Simulation summary

clean (0001) facet of Ru, reaction Ru(tmm)(CO)3 → C7H5O3Ru* + H* (by C-H scission; Ru(tmm)(CO)3 = tricarbonyl(trimethylenemethane)ruthenium) at a full inhibitor layer of benzoic acid (bound by PhCOOH → C7H5O2* + ½ H2; 1.9 per nm²), cell footprint 1.57 nm² by r2SCAN+rVV10 (remark: the inhibitors move aside, over an unknown barrier) => C–H distance between the reacting atoms in the transition state 1.56 Å, H–Ru distance between the reacting atoms in the transition state 1.63 Å, C–Ru distance between the reacting atoms in the transition state 2.11 Å